monoclinic SbPF<sub>6</sub> (Pm, #6) by r²SCAN+rVV10 (remark: has imaginary modes) → phonon ω<sub>min</sub> (imaginary modes negative) -36 cm⁻¹, upper limit of the phonon spectrum 865 cm⁻¹, frequency of the highest longitudinal optical (LO) mode at the Γ point 847 cm⁻¹
C8H16CuN2O5 (Pmmn) by r²SCAN+rVV10 (remark: has imaginary modes) → phonon ω<sub>min</sub> (imaginary modes negative) -118 cm⁻¹, upper limit of the phonon spectrum 3413 cm⁻¹, frequency of the highest longitudinal optical (LO) mode at the Γ point 3413 cm⁻¹
LaF3 (Pmmn) by r2SCAN meta-GGA (remark: has imaginary modes) → phonon ω<sub>min</sub> (imaginary modes negative) -116 cm⁻¹, upper limit of the phonon spectrum 483 cm⁻¹, frequency of the highest longitudinal optical (LO) mode at the Γ point 477 cm⁻¹
tetragonal ordered In<sub>0.5</sub>Al<sub>0.5</sub>Te (I-42d, #122) by r²SCAN+rVV10 (remark: has imaginary modes) → phonon ω<sub>min</sub> (imaginary modes negative) -29 cm⁻¹, upper limit of the phonon spectrum 347 cm⁻¹, frequency of the highest longitudinal optical (LO) mode at the Γ point 346 cm⁻¹
monoclinic Ca<sub>2</sub>CrO<sub>3</sub>(PO<sub>4</sub>) (Cm, #8) by r²SCAN+U (remark: has imaginary modes) → phonon ω<sub>min</sub> (imaginary modes negative) -39 cm⁻¹, upper limit of the phonon spectrum 1127 cm⁻¹, frequency of the highest longitudinal optical (LO) mode at the Γ point 1120 cm⁻¹
RbFeF4 (P4/mbm) by r²SCAN+U (remark: has imaginary modes) → phonon ω<sub>min</sub> (imaginary modes negative) -50 cm⁻¹, upper limit of the phonon spectrum 631 cm⁻¹, frequency of the highest longitudinal optical (LO) mode at the Γ point 613 cm⁻¹
orthorhombic PbZrO<sub>3</sub> (Pnma, #62) by r2SCAN meta-GGA (remark: has imaginary modes) → phonon ω<sub>min</sub> (imaginary modes negative) -53 cm⁻¹, upper limit of the phonon spectrum 771 cm⁻¹
tetragonal Zn<sub>4</sub>OF<sub>6</sub> (P4<sub>2</sub>/nmc, #137) by r2SCAN meta-GGA (remark: has imaginary modes) → phonon ω<sub>min</sub> (imaginary modes negative) -75 cm⁻¹, upper limit of the phonon spectrum 611 cm⁻¹, frequency of the highest longitudinal optical (LO) mode at the Γ point 611 cm⁻¹